DFT results

IrCo₂ (Immm), (100) facet, 6.4 Å film | GGA-PBE (remark: doubtful) | work function 4.59 eV
LiPd₂Sn (Fm-3m), (110) facet, 6.7 Å film | r²SCAN | work function 4.10 eV